DFT results

crystal  system  method  remark  length of the Ru–O bond [Å]  Ru-Ru bond length (min) [Å]  largest bond length d(Ru–Ru) [Å]  interatomic distance of the Ru-Cl bond (substrate to adsorbate) [Å]
Ru(0001)-(2×2) with 0.25 ML of O in hcp sites  surface Ru atom (bonded to O and 9 Ru, and to Cl of the adsorbate; 1.1 Å below the adsorbate-free surface's top heavy atom; one of 6 alike) beside reacted GaCl3 (split into ClGa (on Ru) and 2 × Cl (on Ru)), θ = 0.99 nm⁻²  r²SCAN+rVV10  other products may be lower  1.99  2.59  2.85  2.49